DFT results

Task: estimate the r2SCAN+rVV10 shifted to the HSE06 gap result for Sr$_8$As$_5$Br in I$\bar{4}$.
Answer: refractive index at long wavelengths 2.73, electronic permittivity 7.48, refractive index at 589 nm 3.39, birefringence at long wavelengths 0.046, birefringence at 589 nm 0.192 and onset of direct absorption at 1 per μm 2.01 eV

Task: estimate the r2SCAN shifted to the HSE06 gap result for LaBi3Ti3O12 in Pc.
Answer: refractive index at long wavelengths 2.33, electronic permittivity 5.42, refractive index at 589 nm 2.40, birefringence at long wavelengths 0.035, birefringence at 589 nm 0.044 and Abbe number 24

Task: estimate the r2SCAN shifted to the HSE06 gap result for Na5TlSn3 in P21/c.
Answer: refractive index at long wavelengths 4.27, electronic permittivity 18.2, refractive index at 589 nm 3.75, birefringence at long wavelengths 0.370, birefringence at 589 nm 0.720 and onset of direct absorption at 1 per μm 0.72 eV

Q: What does r2SCAN+U shifted to the HSE06 gap give for BaMnGaF$_7$ in C2/c?
A: The refractive index at long wavelengths is 1.52, the electronic permittivity is 2.31, the refractive index at 589 nm is 1.53, the birefringence at long wavelengths is 0.004, the birefringence at 589 nm is 0.004 and the Abbe number is 87.

Q: What does r2SCAN shifted to the HSE06 gap give for LiCuRhF$_6$ in C2/c?
A: The refractive index at long wavelengths is 1.76, the electronic permittivity is 3.09, the refractive index at 589 nm is 1.82, the birefringence at long wavelengths is 0.083, the birefringence at 589 nm is 0.116 and the Abbe number is 14.

Q: What does r2SCAN shifted to the HSE06 gap give for Na4IrO5 in I4?
A: The refractive index at long wavelengths is 2.15, the electronic permittivity is 4.62, the refractive index at 589 nm is 2.49, the birefringence at long wavelengths is 0.296, the birefringence at 589 nm is 0.561 and the onset of direct absorption at 1 per μm is 2.16 eV.

Task: estimate the r2SCAN+rVV10 shifted to the HSE06 gap result for C$_{12}$H$_{20}$Cl$_2$CuN$_4$O$_{12}$ in P$\bar{1}$.
Answer: refractive index at long wavelengths 1.63, electronic permittivity 2.65, refractive index at 589 nm 1.64, birefringence at long wavelengths 0.138, birefringence at 589 nm 0.150 and Abbe number 49

Task: estimate the r2SCAN shifted to the HSE06 gap result for 18H-SiC.
Answer: refractive index at long wavelengths 2.50, electronic permittivity 6.25, refractive index at 589 nm 2.57, birefringence at long wavelengths 0.040, birefringence at 589 nm 0.048 and Abbe number 31
In experiments on SiC (moissanite, P63mc), the refractive index is 2.67. In experiments on SiC (phase not stated), the electronic permittivity is 6.7 (approximate). In experiments on SiC (α (4H or 6H)), the size of the birefringence is 0.043 (single crystal, at 589 nm).

Q: What does r2SCAN+rVV10 shifted to the HSE06 gap give for ordered Mg$_{0.5}$Zn$_{0.5}$Se in Pmn2$_1$?
A: The refractive index at long wavelengths is 2.27, the electronic permittivity is 5.15, the refractive index at 589 nm is 2.38, the birefringence at long wavelengths is 0.014, the birefringence at 589 nm is 0.022 and the Abbe number is 14.

Task: estimate the r2SCAN shifted to the HSE06 gap result for MnScN$_2$ in C2/m.
Answer: refractive index at long wavelengths 3.10, electronic permittivity 9.62, refractive index at 589 nm 3.59, birefringence at long wavelengths 0.389, birefringence at 589 nm 0.429 and onset of direct absorption at 1 per μm 1.97 eV

Q: What does r2SCAN+U shifted to the HSE06 gap give for Ag$_3$CoF$_6$ in P2$_1$/c?
A: The refractive index at long wavelengths is 1.85, the electronic permittivity is 3.43, the refractive index at 589 nm is 2.01, the birefringence at long wavelengths is 0.092, the birefringence at 589 nm is 0.138 and the onset of direct absorption at 1 per μm is 2.56 eV.

Task: estimate the r2SCAN+U shifted to the HSE06 gap result for Ti$_4$BCl$_6$ in P$\bar{4}$2$_1$m.
Answer: refractive index at long wavelengths 2.86, electronic permittivity 8.16, refractive index at 589 nm 2.41, birefringence at long wavelengths 0.343, birefringence at 589 nm 0.464 and onset of direct absorption at 1 per μm 0.74 eV